Calculated properties

Task: estimate the LAK on r2SCAN geometries result for a Zn atom (bonded to 4 O at 2.00 to 2.01 Å) in a-InGaZnO4 model prepared by cooling at 270 K/ps (pristine structure from quench run 3) (remark: such values missed their lab check; a learned potential made the glass).
Answer: QCC C_Q for Zn-67 16.5 MHz